Simulation summary

(110)-oriented aluminum with 17.8 × 10¹⁴ bromine atoms/cm² added to its bare surface, recoil ejection of Br from the surface, kick along the outward normal to the Br atom, which has 1 Br-Al bond to the surface and is outermost, 0.90 nm² cell at 0 K, one trajectory after a recoil of 5.424 eV, the departing fragment being the kicked atoms with any ligands that hung on them, less any that have broken away
functional: r2SCAN molecular dynamics
rise of the departing fragment (at 168.86 fs): 3.57 Å
rise of the departing fragment (at 200.03 fs): 4.00 Å
rise of the departing fragment (at 261.52 fs): 4.54 Å
rise of the departing fragment (at 292.68 fs): 5.03 Å